Computed values

amorphous SiO2 with 4.1 OH per nm², MoO2Cl2 adsorbed on a full inhibitor layer of trimethoxy(propyl)silane (bound by Si(nPr)(OMe)3 + H* → SiC5H13O2* + CH4O; 2.8 per nm²), 1.45 nm² cell / HSE06-D3(BJ)//r2SCAN+rVV10 (remark: not checked against measurements; one patch of a glass that a learned potential made; the slab has a lower form) / molecular adsorption energy (negative if bound) -0.48 eV